First-principles data

We ran RPBE//rev-vdW-DF2 on the reaction RuO(CH2CHCHCH2)* → RuO* + CH2CHCHCH2* on Ru(10-11) and found that its activation energy from the adsorbed reactant is 1.15 eV.